DFT results

According to LAK on r2SCAN geometries, an O atom (of a hydroxyl; neighbours Ga at 1.98 Å (which has 5 O), Zn at 2.04 Å (5 O), Ga at 2.26 Å (5 O); H at 0.967 Å; 0.97 Å from the defect) at interstitial H (charge +1; as a hydroxyl; nearest metals Zn at 2.4 Å, Ga at 2.6 Å, Ga at 2.6 Å, In at 3.1 Å and Zn at 3.2 Å) in low-density a-InGaZnO4 model with ρ = 5.53 g·cm⁻³ (remark: such values missed their lab check; a learned potential made the glass) has a quadrupole coupling C_Q of ¹⁷O of -6.55 MHz and a field-gradient asymmetry η of 0.49. At the HSE06-D3//r2SCAN+rVV10 level, atomic H adsorbed on dried amorphous SiO2, with strained, exposed Si and 1.4 free OH per nm² (0.69 adsorbates per nm²) (remark: the same calculation in r2SCAN+rVV10 missed its lab check; one small patch, and a learned potential made the glass; the surface is metastable, as it has a lower form; a bond of the surface opens) shows an adsorption energy (negative if bound) of -1.48 eV and an adsorption energy (against half a free H2 molecule) of 0.78 eV.